Calculated properties

Calculations on the (010) facet of M'-YTaO$_4$ (film 5.5 angstroms in thickness) with GGA-PBE yield a surface formation energy of 0.52 J/m^2.
Calculations on MgCuAs [P4/nmm] with vdW-DF-cx yield a DOS within ~0.4 eV of E$_F$ of 0.071 states/eV per atom.
Calculations on a (11-20) thin film of InN (thickness ≈ 7 Å, Ga substituted for the outermost In) with r²SCAN yield a theoretical lowest direct bandgap of 1.210 eV.
Calculations on Ag2InSn [P21/m] with GGA-PBEsol yield a volume per atom of 20.9 Å^3/atom.
With GGA-PBEsol, we obtain for Na$_6$LiAgS$_4$ [P-1, no. 2] an a of 6.381 angstrom, a length of lattice vector b of 6.795 angstrom and a unit cell dimension c of 7.797 angstrom.
Calculations on a neutral C vacancy defect (Vac$_{\mathrm{C}}$) (site 1 of 5) in C$_5$Si [P3m1, no. 156] (+0.75% biaxial strain in the (0001) plane (cubic {111}), 54-atom supercell, Si-rich conditions) with r²SCAN (remark: doubtful: it includes the strain energy of another functional's geometry) yield a ΔE$_f$ of 1.13 eV.
With rev-vdW-DF2, we obtain for the (11-20) facet of LaY [R3m, no. 160] (film 5.5 angstroms in thickness) a theoretical band gap of 0.00 eV. In experiments on bulk LaY (phase not stated), the band gap is 0 eV (a metal, no gap).
Calculations on the (001) surface of KNaTe [Pnma] (18.5 Å film) with HSE06@PBE yield a theoretical band gap of 2.57 eV.
With GGA-PBEsol, we obtain for the (001) facet of RbF [Fm-3m, no. 225] (film 10.9 angstroms in thickness) (remark: doubtful) a theoretical band gap of 5.74 eV. As measured, bulk RbF (Fm-3m) has a band gap of 10.4 eV.
Calculations on the (010) facet of orthorhombic FeTe$_2$ (film 15.6 angstroms in thickness) with LDA (remark: doubtful) yield a work function φ of 5.00 eV.
With GGA-PBE, we obtain for WMo [Cmmm] an a of 3.170 angstrom, a length of lattice vector b of 4.492 angstrom, a unit cell dimension c of 4.492 angstrom, a ρ$_{calc}$ of 14.52 g/cm^3, an avg. NN distance r$_{NN}$ of 2.749 angstrom and a shortest nearest-neighbor distance of 2.749 angstrom.
With r²SCAN, we obtain for neutral antisite Te on the Se sublattice (Te$_{\mathrm{Se}}$) in a sheet of ScSbSeTe$_2$ (supercell of 35 atoms) (remark: doubtful) a CBM depth below vacuum of 3.99 eV.